Y2Ge3 [P4/mbm] was studied in DFT (r2SCAN), where its crystallographic density D_x equals 6.01 g cm⁻³.
Within DFT (r2SCAN), Ba3Sr3AuZn2 [Imm2, no. 44] is found to have a crystallographic density D_x of 4.67 g cm⁻³.